Calculated properties

amorphous niobium titanium oxide (Ti/(Nb+Ti) = 0.12); r²SCAN+rVV10 (remark: a learned potential made the glass); average number of nearest neighbors per cation: 5.531; mean bond length: 1.954 Å; energy of formation from the elements: -2.884 eV/atom